m-HfO2, Sn substitutional on Hf complexed with a La substitutional on Hf by HSE06 (remark: the host may rearrange around La_Hf(+2)) -> complex binding energy (Fermi level at the host's own trapped hole's level, positive if bound) 0.37 eV